Simulation summary

## Ba$_3$Al$_4$O$_9$ in P$\bar{1}$, No. 2
DFT-r2SCAN results
strongest infrared line: 765 cm-1
strongest infrared line's intensity: 1218 km/mol
total infrared intensity: 9663 km/mol
highest polar longitudinal frequency: 890 cm-1

## CaLaFeMoO$_6$ in Pc, No. 7
r2SCAN+U and HSE06 results
strongest infrared line: 253 cm-1
strongest infrared line's intensity: 1436 km/mol
total infrared intensity: 12294 km/mol
highest polar longitudinal frequency: 710 cm-1

## Sr$_2$ZnO$_3$ in Pnma, No. 62
DFT-r2SCAN results
strongest infrared line: 271 cm-1
strongest infrared line's intensity: 698 km/mol
total infrared intensity: 3384 km/mol
highest polar longitudinal frequency: 550 cm-1

## V$_2$SiO$_4$ in Fd$\bar{3}$m, No. 227
r2SCAN+U and HSE06 results
strongest infrared line: 835 cm-1
strongest infrared line's intensity: 3102 km/mol
total infrared intensity: 4824 km/mol
highest polar longitudinal frequency: 946 cm-1

## BeSiSb$_2$ in I$\bar{4}$2d, No. 122
r2SCAN+rVV10 and r2SCAN results
strongest infrared line: 500 cm-1
strongest infrared line's intensity: 50.8 km/mol
total infrared intensity: 190 km/mol
highest polar longitudinal frequency: 503 cm-1

## MgZnNiTi3O9 in P3
r2SCAN+U and HSE06 results
strongest infrared line: 533 cm-1
strongest infrared line's intensity: 3672 km/mol
total infrared intensity: 17292 km/mol
highest polar longitudinal frequency: 801 cm-1

## MgCrF$_6$ in R$\bar{3}$, No. 148
PBEsol+U results
strongest infrared line: 586 cm-1
strongest infrared line's intensity: 1372 km/mol
total infrared intensity: 3272 km/mol
highest polar longitudinal frequency: 711 cm-1

## ErAgP$_2$Se$_6$ in P$\bar{3}$1c, No. 163
r2SCAN+rVV10 and r2SCAN results
strongest infrared line: 435 cm-1
strongest infrared line's intensity: 1215 km/mol
total infrared intensity: 1792 km/mol
highest polar longitudinal frequency: 454 cm-1

## Cu$_2$CdSiS$_4$ in I$\bar{4}$2m, No. 121
DFT-r2SCAN results
strongest infrared line: 478 cm-1
strongest infrared line's intensity: 1116 km/mol
total infrared intensity: 2317 km/mol
highest polar longitudinal frequency: 532 cm-1

## HfCl$_4$ (hafnium tetrachloride) in P2/c, No. 13
r2SCAN+rVV10 and r2SCAN results
strongest infrared line: 266 cm-1
strongest infrared line's intensity: 184 km/mol
total infrared intensity: 771 km/mol
highest polar longitudinal frequency: 399 cm-1

## CaCu$_2$SiSe$_4$ in I$\bar{4}$2m, No. 121
DFT-r2SCAN results
strongest infrared line: 403 cm-1
strongest infrared line's intensity: 568 km/mol
total infrared intensity: 1818 km/mol
highest polar longitudinal frequency: 435 cm-1

## AlC$_4$N$_2$H$_4$Br$_3$ in C2/c, No. 15
r2SCAN+rVV10 and r2SCAN results
strongest infrared line: 294 cm-1
strongest infrared line's intensity: 268 km/mol
total infrared intensity: 1875 km/mol
highest polar longitudinal frequency: 3208 cm-1

## Zn$_2$GaPN$_4$ in I$\bar{4}$, No. 82
DFT-r2SCAN results
strongest infrared line: 855 cm-1
strongest infrared line's intensity: 2300 km/mol
total infrared intensity: 7882 km/mol
highest polar longitudinal frequency: 971 cm-1

## rutile-type zinc fluoride
DFT-r2SCAN results
strongest infrared line: 388 cm-1
strongest infrared line's intensity: 261 km/mol
total infrared intensity: 675 km/mol
highest polar longitudinal frequency: 506 cm-1

## epsilon-zinc hydroxide
DFT-r2SCAN results
strongest infrared line: 3311 cm-1
strongest infrared line's intensity: 1207 km/mol
total infrared intensity: 4222 km/mol
highest polar longitudinal frequency: 3417 cm-1

## KCuSe in P6$_3$/mmc, No. 194
DFT-r2SCAN results
strongest infrared line: 189 cm-1
strongest infrared line's intensity: 192 km/mol
total infrared intensity: 308 km/mol
highest polar longitudinal frequency: 211 cm-1

## SnP$_2$Se$_6$ in R3, No. 146
r2SCAN+rVV10 and r2SCAN results
strongest infrared line: 432 cm-1
strongest infrared line's intensity: 1052 km/mol
total infrared intensity: 2007 km/mol
highest polar longitudinal frequency: 465 cm-1

## AgAuAl$_2$Te$_4$ in I$\bar{4}$2m, No. 121
r2SCAN+rVV10 and r2SCAN results
strongest infrared line: 274 cm-1
strongest infrared line's intensity: 1220 km/mol
total infrared intensity: 1721 km/mol
highest polar longitudinal frequency: 351 cm-1

## BaLa$_2$Cr$_2$O$_7$ in I4/mmm, No. 139
r2SCAN+U and HSE06 results
strongest infrared line: 346 cm-1
strongest infrared line's intensity: 3443 km/mol
total infrared intensity: 11797 km/mol
highest polar longitudinal frequency: 693 cm-1

## Ca$_4$TiN$_4$ in P$\bar{1}$, No. 2
DFT-r2SCAN results
strongest infrared line: 539 cm-1
strongest infrared line's intensity: 1910 km/mol
total infrared intensity: 10237 km/mol
highest polar longitudinal frequency: 730 cm-1

## Ba$_2$Cu(AsO$_4$)$_2$ in C2/m, No. 12
r2SCAN and HSE06 results
strongest infrared line: 744 cm-1
strongest infrared line's intensity: 1440 km/mol
total infrared intensity: 5904 km/mol
highest polar longitudinal frequency: 910 cm-1

## Cs2ZrO3 in Cmcm
DFT-r2SCAN results
strongest infrared line: 356 cm-1
strongest infrared line's intensity: 1473 km/mol
total infrared intensity: 3656 km/mol
highest polar longitudinal frequency: 725 cm-1

## MgAuF5 in P-1
DFT-r2SCAN results
strongest infrared line: 586 cm-1
strongest infrared line's intensity: 364 km/mol
total infrared intensity: 1632 km/mol
highest polar longitudinal frequency: 673 cm-1

## LaGeS3 in P21/c
DFT-r2SCAN results
strongest infrared line: 151 cm-1
strongest infrared line's intensity: 231 km/mol
total infrared intensity: 1934 km/mol
highest polar longitudinal frequency: 428 cm-1

## CoSeO3·2H2O in P21/c
r2SCAN+U and HSE06 results
strongest infrared line: 3371 cm-1
strongest infrared line's intensity: 1324 km/mol
total infrared intensity: 9795 km/mol
highest polar longitudinal frequency: 3577 cm-1

## ZrPN3 in C2/c
DFT-r2SCAN results
strongest infrared line: 949 cm-1
strongest infrared line's intensity: 2227 km/mol
total infrared intensity: 9276 km/mol
highest polar longitudinal frequency: 1150 cm-1

## BaRu$_2$O$_6$ in Pbam, No. 55
r2SCAN and HSE06 results
strongest infrared line: 538 cm-1
strongest infrared line's intensity: 7099 km/mol
total infrared intensity: 24253 km/mol
highest polar longitudinal frequency: 816 cm-1

## CsPrCdTe$_3$ in Cmcm, No. 63
r2SCAN+rVV10 and r2SCAN results
strongest infrared line: 99 cm-1
strongest infrared line's intensity: 311 km/mol
total infrared intensity: 840 km/mol
highest polar longitudinal frequency: 168 cm-1

## Ag$_3$TaSe$_3$S in R3m, No. 160
r2SCAN+rVV10 and r2SCAN results
strongest infrared line: 381 cm-1
strongest infrared line's intensity: 126 km/mol
total infrared intensity: 298 km/mol
highest polar longitudinal frequency: 388 cm-1

## CuSnF6 in P-1
PBEsol+U results
strongest infrared line: 526 cm-1
strongest infrared line's intensity: 497 km/mol
total infrared intensity: 1883 km/mol
highest polar longitudinal frequency: 632 cm-1

## Ag3SbS4 in I-42m
DFT-r2SCAN results
strongest infrared line: 334 cm-1
strongest infrared line's intensity: 707 km/mol
total infrared intensity: 1622 km/mol
highest polar longitudinal frequency: 355 cm-1

## PON (phosphorus oxynitride) in I2$_1$2$_1$2$_1$, No. 24
DFT-r2SCAN results
strongest infrared line: 1258 cm-1
strongest infrared line's intensity: 1258 km/mol
total infrared intensity: 3963 km/mol
highest polar longitudinal frequency: 1466 cm-1